Computed values

According to r2SCAN+D3(BJ), the vanadium sulfide V2S5 [P21/m] has a volume of 20.0 Å³ per atom. According to SCAN, the magnesium yttrium oxide Mg2Y2O5 [P63/mmc] has a computed smallest direct gap of 3.466 eV. At the PBEsol level, InB3P3As [Cm] (+1% biaxial strain in the (001) plane, other dimensions held) shows a density of states within about 0.2 eV of the Fermi level of 0.054 states/eV per atom, an energy relative to the unstrained cell of 2.362 meV/atom and a mean in-plane stress, positive in tension of 2.586 GPa. According to QSGW, InGaPAs [Pmm2] has a computed band gap of 1.47 eV. According to HISS, GaSeS [P1] has a mean electron effective mass of 0.30 electron masses. According to r2SCAN+rVV10, SnSc6GeO4 [C2/m] (remark: doubtful: it includes the strain energy of another functional's geometry) has a formation energy of -2.32 eV per atom. According to r2SCAN, the silver calcium aluminum telluride AgCa2AlTe4 [I-42m] has an elastic constant C13 of 30.70 GPa, an elastic constant C33 of 48.14 GPa, an elastic constant C44 of 1.62 GPa, a Poisson's ratio (Hill average) of 0.441, a longitudinal speed of sound in a polycrystal of 3.100 km/s and a transverse speed of sound in a polycrystal of 1.006 km/s. According to PBEsol, Fe9Al2In intermetallic [P-3m1] has a transverse speed of sound in a polycrystal of 2.775 km/s and an elastic Debye temperature of 403.6 K. According to WC, TiCaAs2O8 [C2/m] (remark: doubtful) has a hole mass (harmonic mean over directions) of 3.022 m_e. According to MVS, FeSbO4 [I41md] has a net magnetic moment of 0.00 μB per atom. At the PBEsol level, CdCu8 [I4/mmm] (remark: without LO-TO splitting) shows a highest zone-center phonon frequency of 232 cm⁻¹. At the LDA level, TiCo7 intermetallic [Fm-3m] (-2.25% biaxial strain in the (001) plane, other dimensions held) shows a net magnetic moment of 0.71 μB per atom.